DFT results

| Compound | Space group | Case | Method | Remark | Result |
|---|---|---|---|---|---|
| RbSn₂BrCl₄ | I4/mcm | - | r2SCAN+rVV10 | - | EFG V_zz (Rb) 0.32 ×10²¹ V/m²; Rb-site field-gradient asymmetry parameter 0.00; unsigned quadrupole coupling constant (QCC) of Rb 1.04 MHz; maximum rubidium nuclear quadrupole resonance (NQR) frequency 0.519 MHz; EFG V_zz (Sn) 12.9 ×10²¹ V/m²; Sn-site field-gradient asymmetry parameter 0.95 |
| CuMgSi₂O₆ | C2/c | - | r2SCAN+U | - | magnetic moment per atom 0.0 μB/atom |
| CdZnMnTe₃ | Imm2 | - | r2SCAN+rVV10 | - | shortest Zn–Te bond length 2.65 Å; shortest Mn–Te bond length 2.71 Å; shortest Cd–Te bond length 2.80 Å |
| Cs₃Y₃NpSe₈ | R3̄m | 237Np Mössbauer spectrum | r2SCAN+rVV10 | - | δ_IS (Np, rel. to NpAl₂) -1 mm/s |
| LaGa₄Am₃O₁₂ | Pm | - | DFT-r2SCAN | - | mean Bader charge on lanthanum atoms 2.15 e; mean Bader charge on gallium atoms 2.00 e; mean Bader charge on americium atoms 2.09 e; mean Bader charge on oxygen atoms -1.37 e |
| Ag₃SF₆ | Cmc2₁ | - | r2SCAN+rVV10 | metallic, and in good metals electrons carry most of the heat | bulk-to-shear modulus ratio 4.70; longitudinal sound velocity 2.84 km s⁻¹; shear sound velocity 1.16 km s⁻¹; average acoustic velocity 1.31 km s⁻¹; Debye temp. 160 K; lower limit of lattice thermal conductivity 0.48 W/(m·K) |
| Pd₇Ag | Fm3̄m | - | DFT-r2SCAN | metallic, and in good metals electrons carry most of the heat | bulk-to-shear modulus ratio 3.14; longitudinal sound velocity 4.57 km s⁻¹; shear sound velocity 2.16 km s⁻¹; average acoustic velocity 2.43 km s⁻¹; Debye temp. 292 K; lower limit of lattice thermal conductivity 0.80 W/(m·K) |
| MnPd₅Ga | P4/mmm | - | DFT-r2SCAN | - | largest sphere-integrated spin magnetic moment 4.18 Bohr magnetons |